compound  symmetry  system  theory  remark  result
CuCaGe  P$\bar{6}$m2  -  PET-OMat-S (machine-learned potential)  -  energy of formation -0.45 eV/atom
Ni5AuSn6  R-3  -2.25% biaxial strain in the (0001) plane, other dimensions held  OFR2  -  density of states within about 0.4 eV of the Fermi level 0.459 states/eV per atom
W$_5$NbTa$_2$  Pmm2  -  PET-OMAD-S (machine-learned potential)  -  shear modulus (Hill average) 99.78 GPa; Young's modulus (Hill average) 264.2 GPa; Poisson's ratio (Hill average) 0.324; longitudinal speed of sound in a polycrystal 4.726 km/s; transverse speed of sound in a polycrystal 2.413 km/s; elastic Debye temperature 315.2 K
Ir$_4$FeGe$_3$  P4/mmm  -  HSEsol  doubtful  volume 13.8 Å³/atom
InAl3P4  I-42m  -  hybrid DFT (HSE06)  doubtful: it includes the strain energy of another functional's geometry  energy of formation -0.62 eV/atom
Pt$_3$W  Pm$\bar{3}$m  at the lattice parameters of WNi$_3$  rev-vdW-DF2  -  density of states within about 0.2 eV of the Fermi level 1.094 states/eV per atom; mean Fermi velocity 4.113 10⁵ m/s
Ti2GaN  R-3m  -  AM05  -  density of states within about 0.2 eV of the Fermi level 0.418 states/eV per atom; mean Fermi velocity 3.361 10⁵ m/s
AgPd$_3$Zr$_2$  P4mm  -  MACE-MPA-0 (machine-learned potential)  -  volume 18.2 Å³/atom